First-principles data

We ran DFT-HSE06 on K5RbOTe2 (I4mm) (remark: doubtful: it includes the strain energy of another functional's geometry) and found that its excess enthalpy over a mechanical mixture of Fm-3m Rb6OTe2 and Fm-3m K6OTe2 is 2.277 meV atom⁻¹.